Computed values

r²SCAN gives Si substituting for As in a sheet of GeAsSe (1 in 12) (remark: doubtful) an electron work function of 5.25 eV. HSE predicts that an orthorhombic intermetallic Ru4Ni(010) slab in Immm, No. 71 (7.4 Å thick) has an electron work function of 5.06 eV. HSE gives a hexagonal scandium ruthenium silicide ScRuSi(10-10) slab in P-62m, No. 189 (5.9 Å thick) an electron work function of 3.97 eV. r²SCAN predicts that a (100)-oriented film of intermetallic Zr2Nb (about 8 Å thick, with tantalum in place of the outermost niobium) has an electron work function of 3.29 eV. r²SCAN gives the (100) surface of NiIn3 in P42/mnm (10.1 Å film) an electron work function of 4.12 eV. GGA-PBEsol gives the (110) surface of Hf5Fe4Zn in P4/mmm (6.6 Å film) an electron work function of 4.32 eV. r²SCAN+SOC predicts that a hexagonal magnesium copper antimonide MgCuSb(10-10) slab in P6_3mc, No. 186 (7.5 Å thick) has an electron work function of 4.21 eV. HSE predicts that an orthorhombic intermetallic Ti3Zn2Ga(100) slab in Cmmm, No. 65 (7.9 Å thick) has an electron work function of 4.07 eV. r²SCAN predicts that a hexagonal titanium gallium aluminum nitride Ti4GaAlN2(11-20) slab in P-6m2, No. 187 (7.4 Å thick) has an electron work function of 3.27 eV. GGA-PBEsol gives a (100) film of Nb3W4Mo4 (about 14 Å thick (on the ordered crystal's own axes), with Al for the outermost W) an electron work function of 4.52 eV. r²SCAN+rVV10 predicts that a tetragonal intermetallic NbRh8(001) slab in I4/mmm, No. 139 (5.7 Å thick) has an electron work function of 4.86 eV. optPBE-vdW predicts that a monoclinic Y2Cr2CSi2(100) slab in C2/m, No. 12 (4.3 Å thick) has an electron work function of 3.90 eV.